Simulation summary

| Crystal | Symmetry | Functional | net magnetic moment μ [μB per atom] |
|---|---|---|---|
| CsHSO3 | R3m | PBE | 0.00 |
| lithium calcium borate | P-1 | r2SCAN | 0.00 |
| Hg3Al2Cl8 (mercury aluminum chloride) | P-1 | r2SCAN+D4 | 0.00 |
| Mn3Fe2O2F8 | Pbcn | r2SCAN+U | 0.00 |
| SrCaCdP2 (strontium calcium cadmium phosphide) | P3m1 | r2SCANh | 0.00 |
| Hf2Ti3Ni2Os3 | Immm | r2SCAN | 0.00 |
| Ba2NiF6 (barium nickel fluoride) | I4/mmm | r2SCAN+U | 0.00 |
| antifluorite diiridium phosphide | - | PBE | 0.00 |